Calculated properties

wurtzite ZnO doped with In (8.33% of cation sites), charge-compensated by cation vacancies (4.17% of cation sites), zero stress, single Zn42In4O48 SQS, lowest-energy unconstrained switching path found, 48 f.u. reversed / r²SCAN+rVV10 (remark: not checked against measurements) / ferroelectric switching energy barrier 46.6 meV per formula unit
wurtzite AlN co-doped with Be (16.7% of cation sites) and Si (16.7% of cation sites), zero stress, single Al32Be8Si8N48 SQS, homogeneous polarization switching via the nonpolar h-BN-like phase / r²SCAN (remark: not checked against measurements) / ferroelectric switching energy barrier 315.3 meV per formula unit / E_reversed − E_initial (dopants fixed in place) 0.1 meV per formula unit / Ps = ΔP/2 along the c axis 141.9 μC/cm2
wurtzite AlN co-doped with Li (8.33% of cation sites) and Ti (16.7% of cation sites), zero stress, single Al36Ti8Li4N48 SQS, lowest-energy unconstrained switching path found, 48 f.u. reversed / r²SCAN (remark: not checked against measurements) / ferroelectric switching energy barrier 62.8 meV per formula unit
wurtzite AlN with As on 2.08% of the anion sites, stress-free, Al48N47As cell, uniform polarization reversal through the layered hexagonal structure / r²SCAN+rVV10 (remark: not checked against measurements) / ferroelectric switching energy barrier 249.8 meV per formula unit / E_reversed − E_initial (dopants fixed in place) 0.0 meV per formula unit / Ps = ΔP/2 along the c axis 133.1 μC/cm2
polar orthorhombic ZrO2 (space group Pca2₁), (011)-oriented film under -1% epitaxial (biaxial) strain, coherent switching in which polar and spacer layers interchange / PBEsol (remark: not checked against measurements) / ferroelectric switching energy barrier 39.5 meV per formula unit / Ps = ΔP/2 along the c axis 56.6 μC/cm2
polar o-phase Hf0.5Zr0.5O2 (Pca21, No. 29) with S at an anion-site fraction of 1.56%, stress-free boundary conditions, one quasirandom Hf16Zr16O63S simulation cell, whole-cell polarization switching that swaps polar and spacer layers / HSE06 on r²SCAN+rVV10 geometries (remark: not checked against measurements; may be too low, as this method's own top may lie elsewhere; another path to the same state is lower) / ferroelectric switching energy barrier 44.2 meV per formula unit
Mg-doped wurtzite AlN with 6.25% cation substitution and compensating N vacancies on 2.08% of N sites, zero stress, single Al45Mg3N47 SQS, lowest-energy unconstrained switching path found, 48 f.u. reversed / LDA (remark: not checked against measurements) / ferroelectric switching energy barrier 81.7 meV per formula unit
wurtzite ZnO doped with 25% Cd on the cation sites, (0001) thin film, +1% epitaxial strain, one Zn36Cd12O48 SQS supercell, lowest unconstrained path found for ferroelectric switching of 48 f.u. / PBEsol (remark: not checked against measurements) / ferroelectric switching energy barrier 48.0 meV per formula unit
wurtzite AlN co-doped with Be (16.7% of cation sites) and Sn (16.7% of cation sites), zero stress, single Al32Be8Sn8N48 SQS, homogeneous polarization switching via the nonpolar h-BN-like phase / PBEsol (remark: not checked against measurements) / ferroelectric switching energy barrier 265.3 meV per formula unit / E_reversed − E_initial (dopants fixed in place) -2.7 meV per formula unit / Ps = ΔP/2 along the c axis 133.2 μC/cm2
polar orthorhombic (Pca21) ZrO2 with S on 6.25% of the anion sites, stress-free, Zr32O60S4 cell, uniform polarization reversal with the polar and spacer layers swapping roles / PBEsol (remark: not checked against measurements) / ferroelectric switching energy barrier 98.1 meV per formula unit / E_reversed − E_initial (dopants fixed in place) 73.0 meV per formula unit / Ps = ΔP/2 along the c axis 54.8 μC/cm2
wurtzite AlN co-doped with B (4.17% of cation sites) and La (4.17% of cation sites), zero stress, single Al44B2La2N48 SQS, homogeneous polarization switching via the nonpolar h-BN-like phase / r²SCAN (remark: not checked against measurements) / ferroelectric switching energy barrier 306.6 meV per formula unit / E_reversed − E_initial (dopants fixed in place) -10.8 meV per formula unit / Ps = ΔP/2 along the c axis 133.8 μC/cm2
wurtzite AlN co-doped with Mg (8.33% of cation sites) and Ti (8.33% of cation sites), (0001) thin film, -2% epitaxial strain, one Al40Mg4Ti4N48 SQS supercell, lowest unconstrained path found for ferroelectric switching of 48 f.u. / r²SCAN (remark: not checked against measurements) / ferroelectric switching energy barrier 83.8 meV per formula unit
Sc-doped polar orthorhombic HfO2 (Pca2₁) with Sc on 6.25% of cation sites and charge-compensating vacancies on 1.56% of O sites, (001) thin film, +1% epitaxial strain, one Hf30Sc2O63 SQS supercell, lowest unconstrained path found for ferroelectric switching of 32 f.u. / LDA (remark: not checked against measurements; the path passes a structure below both polar states) / ferroelectric switching energy barrier 32.9 meV per formula unit
O-doped wurtzite AlN with O on 6.25% of anion sites and charge-compensating vacancies on 2.08% of cation sites, (0001) film at -3% biaxial strain, Al47N45O3 cell, uniform polarization reversal through the layered hexagonal structure / PBEsol (remark: not checked against measurements) / ferroelectric switching energy barrier 610.9 meV per formula unit / E_reversed − E_initial (dopants fixed in place) 0.0 meV per formula unit
B4 Al0.75Sc0.25N with 8.33% As occupancy of the anion site, zero stress, single Al36Sc12N44As4 SQS, lowest-energy unconstrained switching path found, 48 f.u. reversed / HSE06 on r²SCAN+rVV10 geometries (remark: not checked against measurements) / ferroelectric switching energy barrier 70.6 meV per formula unit
wurtzite GaN co-doped with Mg (8.33% of cation sites) and Zr (8.33% of cation sites), uniform switching path through layered-hexagonal, (0001) film, ε_biax = -2%, one quasirandom Ga40Mg4Zr4N48 cell / LDA (remark: not checked against measurements) / ferroelectric switching energy barrier 543.6 meV per formula unit / E_reversed − E_initial (dopants fixed in place) 4.2 meV per formula unit / Ps = ΔP/2 along the c axis 137.8 μC/cm2
wurtzite AlN with Zn on 16.7% of the cation sites and Hf on 16.7% of the cation sites, (0001) film at -1% biaxial strain, one quasi-random Al32Zn8Hf8N48 cell, lowest unconstrained path found for polarization reversal in 48 formula units / HSE06 on r²SCAN+rVV10 geometries (remark: not checked against measurements) / ferroelectric switching energy barrier 73.9 meV per formula unit
wurtzite Al0.67Sc0.33N carrying Zn on the cation sublattice at 8.33% site occupancy and O on the anion sublattice at 8.33% site occupancy, zero stress, single Al28Sc16Zn4N44O4 SQS, homogeneous polarization switching via the nonpolar h-BN-like phase / PBEsol (remark: not checked against measurements) / ferroelectric switching energy barrier 63.3 meV per formula unit / E_reversed − E_initial (dopants fixed in place) 16.0 meV per formula unit
wurtzite AlN co-doped with Zn (8.33% of cation sites) and Zr (8.33% of cation sites), uniform switching path through layered-hexagonal, (0001) film, ε_biax = +3%, one quasirandom Al40Zn4Zr4N48 cell / r²SCAN (remark: not checked against measurements) / ferroelectric switching energy barrier 180.4 meV per formula unit / E_reversed − E_initial (dopants fixed in place) -2.0 meV per formula unit / Ps = ΔP/2 along the c axis 110.0 μC/cm2
B4 AlN with 8.33% As occupancy of the anion site, unstressed, Al48N44As4 simulation cell, collective (uniform) polarization switching through a layered hexagonal intermediate structure / PBEsol (remark: not checked against measurements) / ferroelectric switching energy barrier 322.6 meV per formula unit / E_reversed − E_initial (dopants fixed in place) 0.0 meV per formula unit / Ps = ΔP/2 along the c axis 124.6 μC/cm2
polar Pca2₁ phase of ZrO2 with 6.25 cat.% Y and Cl on 3.12% of anion sites, 0 GPa, one Zr30Y2O62Cl2 quasirandom supercell, spatially uniform +P to −P switching, tetragonal pathway / r²SCAN (remark: not checked against measurements) / ferroelectric switching energy barrier 65.0 meV per formula unit / E_reversed − E_initial (dopants fixed in place) 3.5 meV per formula unit / Ps = ΔP/2 along the c axis 49.1 μC/cm2
Pca21-phase HfO2 with strontium on 3.12% of its cation sites, 1.56% of its O sites vacant to compensate and a further 3.12% vacant without compensation, stress-free boundary conditions, one quasirandom Hf31SrO61 simulation cell, whole-cell polarization switching that swaps polar and spacer layers / r²SCAN+rVV10 (remark: not checked against measurements) / ferroelectric switching energy barrier 75.0 meV per formula unit / E_reversed − E_initial (dopants fixed in place) 35.0 meV per formula unit / Ps = ΔP/2 along the c axis 48.1 μC/cm2
Sr-doped polar orthorhombic Hf0.75Zr0.25O2 (Pca2₁) with Sr on 3.12% of cation sites and charge-compensating vacancies on 1.56% of O sites, zero stress, single Hf23Zr8SrO63 SQS, lowest-energy unconstrained switching path found, 32 f.u. reversed / r²SCAN+rVV10 (remark: not checked against measurements) / ferroelectric switching energy barrier 51.6 meV per formula unit
wurtzite GaN with Mg on 16.7% of the cation sites and Ti on 16.7% of the cation sites, (0001) film at +2% biaxial strain, one quasi-random Ga32Mg8Ti8N48 cell, uniform polarization reversal through the layered hexagonal structure / r²SCAN (remark: not checked against measurements) / ferroelectric switching energy barrier 274.0 meV per formula unit / E_reversed − E_initial (dopants fixed in place) 1.2 meV per formula unit / Ps = ΔP/2 along the c axis 118.8 μC/cm2
Ho-doped polar orthorhombic HfO2 (Pca2₁) with Ho on 12.5% of cation sites and charge-compensating vacancies on 3.12% of O sites, stress-free boundary conditions, one quasirandom Hf28Ho4O62 simulation cell, whole-cell polarization switching that swaps polar and spacer layers / LDA (remark: not checked against measurements) / ferroelectric switching energy barrier 47.1 meV per formula unit / E_reversed − E_initial (dopants fixed in place) 43.8 meV per formula unit / Ps = ΔP/2 along the c axis 43.7 μC/cm2
polar orthorhombic (Pca21) Hf0.5Zr0.5O2 with Ca on 6.25% of the cation sites and compensating vacancies on 3.12% of the O sites, (001) film at -2% biaxial strain, one quasi-random Hf15Zr15Ca2O62 cell, lowest unconstrained path found for polarization reversal in 32 formula units / r²SCAN (remark: not checked against measurements; the path passes a structure below both polar states) / ferroelectric switching energy barrier 18.2 meV per formula unit
polar orthorhombic (Pca21) Hf0.5Zr0.5O2 with La on 6.25% of the cation sites and Cl on 3.12% of the anion sites, stress-free, one quasi-random Hf15Zr15La2O62Cl2 cell, uniform polarization reversal through the tetragonal structure / PBEsol (remark: not checked against measurements; the tetragonal structure is distorted) / ferroelectric switching energy barrier 80.9 meV per formula unit / E_reversed − E_initial (dopants fixed in place) 37.1 meV per formula unit / Ps = ΔP/2 along the c axis 52.1 μC/cm2
wurtzite ZnO co-doped with Li (16.7% of cation sites) and Sc (16.7% of cation sites), zero stress, single Zn32Li8Sc8O48 SQS, homogeneous polarization switching via the nonpolar h-BN-like phase / PBEsol (remark: not checked against measurements) / ferroelectric switching energy barrier 30.6 meV per formula unit / E_reversed − E_initial (dopants fixed in place) 3.1 meV per formula unit / Ps = ΔP/2 along the c axis 68.6 μC/cm2
polar orthorhombic (Pca21) Hf0.5Zr0.5O2 with Sn on 6.25% of the cation sites, (111) film at 0% biaxial strain, one quasi-random Hf15Zr15Sn2O64 cell, uniform polarization reversal with the polar and spacer layers swapping roles / r²SCAN+rVV10 (remark: not checked against measurements; another path to the same state is lower) / ferroelectric switching energy barrier 73.7 meV per formula unit
wurtzite ZnS with Ca on 4.17% of the cation sites, stress-free, one quasi-random Zn46Ca2S48 cell, uniform polarization reversal through the layered hexagonal structure / r²SCAN+rVV10 (remark: not checked against measurements) / ferroelectric switching energy barrier 317.8 meV per formula unit / E_reversed − E_initial (dopants fixed in place) 0.0 meV per formula unit / Ps = ΔP/2 along the c axis 62.9 μC/cm2
La-doped polar orthorhombic HfO2 (Pca2₁) with La on 6.25% of cation sites and charge-compensating vacancies on 1.56% of O sites, film orientation (111), biaxial strain 0%, one Hf30La2O63 SQS, switching path: uniform, via Pbcm, oxygen through the cation planes / PBEsol (remark: not checked against measurements) / ferroelectric switching energy barrier 153.0 meV per formula unit / E_reversed − E_initial (dopants fixed in place) 5.2 meV per formula unit / Ps = ΔP/2 along the c axis 66.5 μC/cm2
tin-doped ZrO2 in the polar Pca2_1 phase, Sn on 6.25% of cation sites, film orientation (111), biaxial strain +2%, one Zr30Sn2O64 SQS, switching path: uniform, via tetragonal / r²SCAN+rVV10 (remark: not checked against measurements) / ferroelectric switching energy barrier 32.0 meV per formula unit / E_reversed − E_initial (dopants fixed in place) 6.7 meV per formula unit / Ps = ΔP/2 along the c axis 44.1 μC/cm2 / out-of-plane spontaneous polarization 25.2 μC/cm2